According to r²SCAN, BaMg3Ag2 in Cmcm, no. 63 has a volume per atom of 26.4 A^3/atom. According to r2SCAN+U+rVV10, Cr2WO6 in Pbcn (remark: with a line 83% as strong at 562 cm⁻¹) has a frequency of the most intense IR-active mode of 646 cm⁻¹. At the GGA-PBEsol level, MgZn2P2 in P-3m1, no. 164 (temperature: 300) shows a κL along the c axis at 300 K from the phonon BTE with PBEsol of 2.93 W/(m K). According to r²SCAN, Sc4Os7Ge6 in Im-3m, no. 229 has an E_form of -0.48 eV atom⁻¹.